Computed values

compound	system	functional	result
monoclinic HfO2	Sn substitutional on Hf, charge +1, spin 1/2, about C1 symmetry, nucleus: O with 3 Hf at 2.04 to 2.20 Å, 2.65 Å from the atom with the most spin	PBEsol on HSE06 geometries	¹⁷O A_iso -7.74 MHz; anisotropic ¹⁷O hyperfine coupling constant b (A∥ = a + 2b) -15.3 MHz; ¹⁷O C_Q -1.65 MHz; net spin within the atom's Voronoi cell 0.099 electrons
α-Al2O3	C substitutional on Al paired with a vacancy on the Al sublattice, charge +3, spin 5/2, about C1 symmetry, nucleus: O with 4 Al at 1.86 to 2.08 Å, 2.43 Å from the atom with the most spin	DD-PBE0 on HSE06 geometries	¹⁷O A_iso -5.29 MHz; anisotropic ¹⁷O hyperfine coupling constant b (A∥ = a + 2b) -5.16 MHz; ¹⁷O C_Q -1.03 MHz; net spin within the atom's Voronoi cell 0.146 electrons
alpha-quartz SiO2	B substitutional on Si paired with a C substitutional on O, charge 0, spin 1/2, about C1 symmetry, nucleus: O with 1 C at 1.38 Å and 1 Si at 1.63 Å, 1.38 Å from the atom with the most spin	HSE06	¹⁷O A_iso -15.9 MHz; anisotropic ¹⁷O hyperfine coupling constant b (A∥ = a + 2b) -21.5 MHz; ¹⁷O C_Q -9.66 MHz; asymmetry parameter of the electric-field-gradient (EFG) tensor 0.23; net spin within the atom's Voronoi cell 0.117 electrons; net s-electron spin within the atom's projector augmented-wave sphere 0.002 electrons